DFT results

Crystal; Space group; Theory; Result; expt.
Mn₃O₄; I4₁/a; r2SCAN+U; E_f -2.05 eV atom⁻¹; Mn3O4 (I41/amd): formation enthalpy = -1387 kJ/mol (298 K)
LaAsTe; Pnma; DFT (r2SCAN); bulk modulus K 60 GPa; -
Li₂AgVO₄; I4̄2m; hybrid DFT (HSE06); calculated Eg^dir 3.46 eV; -
Na2Te; Fm-3m; HSE06 under pressure (with r2SCAN's cells and pressures); "HSE06 bandgap deformation potential dE_g/dlnV -2.95 eV; derivative of the minimum direct HSE06 bandgap with respect to ln V -2.95 eV"; -